DFT results

[r2SCAN (VASP)] oxygen adsorbed on a single atomic layer of palladium on gold (111) after a dose of 3 langmuir of O2 at 350 kelvin: adsorption energy of the last O atoms = -1.59 eV, mean O adsorption energy = -1.55 eV
[the mean of r2SCAN and BEEF-vdW] oxygen adsorbed on a single atomic layer of platinum on iridium (111) after a dose of 3 langmuir of O2 at 350 kelvin: adsorption energy of the last O atoms = -0.636 eV, mean O adsorption energy = -0.567 eV
[BEEF-vdW (VASP)] chemisorbed oxygen on Pt(111) dosed at 600 K with 300 L of O2: adsorption energy of the last O atoms = -0.955 eV, mean O adsorption energy = -0.948 eV
[r2SCAN (VASP)] chemisorbed oxygen on W(110) dosed at 350 K with 100 L of O2: adsorption energy of the last O atoms = -3.91 eV, mean O adsorption energy = -4.10 eV
[PET-MAD (a learned potential)] oxygen adsorbed on a single atomic layer of rhodium on platinum (111) after a dose of 3 langmuir of O2 at 350 kelvin: adsorption energy of the last O atoms = -2.59 eV, mean O adsorption energy = -3.06 eV
[PET-MAD (a learned potential)] chemisorbed oxygen on Ru(0001) dosed at 350 K with 3 L of O2: adsorption energy of the last O atoms = -3.40 eV, mean O adsorption energy = -3.46 eV
[r2SCAN (VASP)] oxygen on V(110), after 300 L of O2 at 250 K: adsorption energy of the last O atoms = -2.68 eV, mean O adsorption energy = -4.56 eV
[the mean of r2SCAN and BEEF-vdW] oxygen adsorbed on a single atomic layer of platinum on ruthenium (0001) after a dose of 1 langmuir of O2 at 350 kelvin: adsorption energy of the last O atoms = -0.368 eV, mean O adsorption energy = -0.309 eV
[the mean of r2SCAN and BEEF-vdW] chemisorbed oxygen on Ti(0001) dosed at 450 K with 10 L of O2: adsorption energy of the last O atoms = -5.80 eV, mean O adsorption energy = -5.93 eV
[the mean of r2SCAN and BEEF-vdW] oxygen on Rh(111), after 100 L of O2 at 300 K: adsorption energy of the last O atoms = -1.39 eV, mean O adsorption energy = -1.72 eV
[the mean of r2SCAN and BEEF-vdW] oxygen on Mo(110), after 300 L of O2 at 600 K: adsorption energy of the last O atoms = -3.22 eV, mean O adsorption energy = -3.78 eV
[the mean of r2SCAN and BEEF-vdW] chemisorbed oxygen on Zr(0001) dosed at 450 K with 10 L of O2: adsorption energy of the last O atoms = -5.84 eV, mean O adsorption energy = -5.95 eV